Task: estimate the transition-state theory on r²SCAN+rVV10 result for ethanethiol adsorbed on W (110), bare (1.13 nm² cell, gas at 10 Pa).
Answer: log10 of the equilibrium fractional coverage by the intact molecule, ignoring reactions (250 °C) 0.0

Q: What does transition-state theory on HSE06-D3(BJ)//r²SCAN+rVV10 give for (benzene)(1,3-cyclohexadiene)ruthenium adsorbed on amorphous HfO2 with 6.7 OH/nm² (1.19 nm² cell, gas at 10 Pa) (remark: not checked against measurements; one patch of a glass that a learned potential made)?
A: The log10 of the equilibrium fractional coverage by the intact molecule, ignoring reactions (250 °C) is -0.3.

Q: What does transition-state theory on optB88-vdW//r²SCAN+rVV10 give for tricarbonyl(cycloheptatriene)molybdenum adsorbed on amorphous Al2O3 with 7.2 OH/nm² (1.11 nm² cell, gas at 10 Pa) (remark: not checked against measurements; one patch of a glass that a learned potential made; the slab has a lower form)?
A: The log10 of the equilibrium fractional coverage by the intact molecule, ignoring reactions (250 °C) is -3.6.

Task: estimate the transition-state theory on optB88-vdW//r²SCAN+rVV10 result for MoO2Cl2 adsorbed on a full inhibitor layer of butylphosphonic acid (bound by BuPO3H2 → PC4H10O3* + ½ H2; 5.9 per nm²) on bare Mo(110) (1.54 nm² cell, gas at 10 Pa) (remark: not checked against measurements; the adsorbed precursor is ionized, so this holds only at about one per cell; with estimated vibrations).
Answer: log10 of the equilibrium fractional coverage by the intact molecule, ignoring reactions (400 °C) -7.4

Q: What does transition-state theory on HSE06-D3(BJ)//r²SCAN+rVV10 give for dimethylbis(methylcyclopentadienyl)hafnium adsorbed on amorphous Ta2O5 with 4.7 OH/nm² (1.27 nm² cell, gas at 10 Pa) (remark: not checked against measurements; one patch of a glass that a learned potential made; the slab has a lower form)?
A: The log10 of the equilibrium fractional coverage by the intact molecule, ignoring reactions (250 °C) is -0.1.

Task: estimate the transition-state theory on optB88-vdW//r²SCAN+rVV10 result for bis(ethylcyclopentadienyl)ruthenium adsorbed on a full inhibitor layer of benzotriazole (bound by benzotriazole → C6H4N3* + ½ H2; 5.0 per nm²), less one molecule per cell, on clean (100) surface of TiN (1.78 nm² cell, gas at 10 Pa) (remark: not checked against measurements; with estimated vibrations).
Answer: log10 of the equilibrium fractional coverage by the intact molecule, ignoring reactions (250 °C) -7.3

Q: What does transition-state theory on HSE06-D3(BJ)//r²SCAN+rVV10 give for H2O adsorbed on a full inhibitor layer of (dimethylamino)trimethylsilane (bound by SiMe3(NMe2) + H* → SiC3H9* + C2H7N; 2.8 per nm²) on Cu2O(100) with 5.6 bridging OH/nm² (model of native copper oxide) (1.43 nm² cell, gas at 10 Pa) (remark: r2SCAN+rVV10 missed its lab check on layers' densities and losses)?
A: The log10 of the equilibrium fractional coverage by the intact molecule, ignoring reactions (250 °C) is -12.0.

Q: What does transition-state theory on rev-vdW-DF2//r²SCAN+rVV10 give for (tert-butyl)(dimethylamino)dimethylsilane adsorbed on methylated amorphous SiO2 (a model of SiOCH), with 2.8 Si-CH3 and 1.4 OH per nm² (1.45 nm² cell, gas at 10 Pa) (remark: not checked against measurements; one patch of a glass that a learned potential made; the slab may have a lower form)?
A: The log10 of the equilibrium fractional coverage by the intact molecule, ignoring reactions (250 °C) is -8.0.

Task: estimate the transition-state theory on optB88-vdW//r²SCAN+rVV10 result for tetrakis(dimethylamido)hafnium adsorbed on a full inhibitor layer of (dimethylamino)trimethylsilane (bound by SiMe3(NMe2) + H* → SiC3H9* + C2H7N; 2.7 per nm²) on amorphous MoO3 slab with a surface OH density of 4.1 per nm², modeling the native oxide on molybdenum (1.46 nm² cell, gas at 10 Pa) (remark: not checked against measurements; one patch of a glass that a learned potential made; with estimated vibrations).
Answer: log10 of the equilibrium fractional coverage by the intact molecule, ignoring reactions (250 °C) -5.7

Task: estimate the transition-state theory on rev-vdW-DF2//r²SCAN+rVV10 result for MoO2Cl2 adsorbed on a full inhibitor layer of 3-hexyne (bound by hexyne → C6H9* + ½ H2; 3.2 per nm²) on bare Ru(0001) (1.57 nm² cell, gas at 10 Pa) (remark: not checked against measurements; with estimated vibrations).
Answer: log10 of the equilibrium fractional coverage by the intact molecule, ignoring reactions (400 °C) -9.2

Task: estimate the transition-state theory on r²SCAN+rVV10 result for tetrakis(dimethylamido)hafnium adsorbed on Si0.5Ge0.5(100)-2×1 surface with one hydrogen atom bonded to each end of every dimer (1.22 nm² cell, gas at 10 Pa) (remark: not checked against measurements; one random arrangement of the alloy).
Answer: log10 of the equilibrium fractional coverage by the intact molecule, ignoring reactions (250 °C) -9.2

Task: estimate the transition-state theory on r²SCAN+rVV10 result for HfCl4 adsorbed on a full inhibitor layer of 3-hexyne (bound by hexyne → C6H9* + ½ H2; 3.4 per nm²) on Co (0001), bare (1.47 nm² cell, gas at 10 Pa) (remark: not checked against measurements; with estimated vibrations).
Answer: log10 of the equilibrium fractional coverage by the intact molecule, ignoring reactions (250 °C) -9.4

Task: estimate the transition-state theory on r²SCAN+rVV10 result for (benzene)(1,3-cyclohexadiene)ruthenium adsorbed on NH2/NH3-terminated AlN(0001), with NH2 on 3/4 and NH3 on 1/4 of the topmost Al atoms (1.00 nm² cell, gas at 10 Pa) (remark: not checked against measurements; the polar slab has an unscreened field).
Answer: log10 of the equilibrium fractional coverage by the intact molecule, ignoring reactions (250 °C) -8.1

Q: What does transition-state theory on HSE06-D3(BJ)//r²SCAN+rVV10 give for tris(dimethylamino)(methyl)silane adsorbed on NH2/NH-terminated amorphous Si3N4 (4.3 NH2/nm², 4.3 NH/nm²) (1.16 nm² cell, gas at 10 Pa) (remark: not checked against measurements; one patch of a glass that a learned potential made; the slab has a lower form)?
A: The log10 of the equilibrium fractional coverage by the intact molecule, ignoring reactions (250 °C) is -6.8.

Q: What does transition-state theory on HSE06-D3(BJ)//r²SCAN+rVV10 give for SiHCl3 adsorbed on silicon (100) surface, 2×1 dimer reconstruction, with one chlorine atom on each dimer atom (1.18 nm² cell, gas at 10 Pa) (remark: not checked against measurements)?
A: The log10 of the equilibrium fractional coverage by the intact molecule, ignoring reactions (250 °C) is -9.4.

Q: What does transition-state theory on rev-vdW-DF2//r²SCAN+rVV10 give for tetrakis(dimethylamido)hafnium adsorbed on a full inhibitor layer of pivalic acid (bound by tBuCOOH → C5H9O2* + ½ H2; 3.4 per nm²), less one molecule per cell, on bare Cu(111) (1.48 nm² cell, gas at 10 Pa) (remark: not checked against measurements; the inhibitors move aside, over an unknown barrier; with estimated vibrations)?
A: The log10 of the equilibrium fractional coverage by the intact molecule, ignoring reactions (250 °C) is -10.4.